NaAlS2 (C2, #5); PBEsol; atomic volume 32.5 Å³ per atom
Mg3V2O8 (magnesium orthovanadate) (Cmce, #64), +1% biaxial strain in the (001) plane; PET-MAD-S 1.6+D3(BJ) (machine-learned potential); strain energy 1.484 meV per atom; average in-plane stress (σxx + σyy)/2 (tensile > 0) 2.159 GPa
NbCr2C2N (Amm2, #38), on the lattice of NbW2C2N; r²SCAN; density of electronic states g(E) within roughly 0.2 eV on either side of the Fermi level 0.303 states/eV per atom
Ta2AuZn (P4/mmm); HSE06 (remark: without LO-TO splitting); maximum zone-center phonon frequency (no LO-TO splitting) 229 cm-1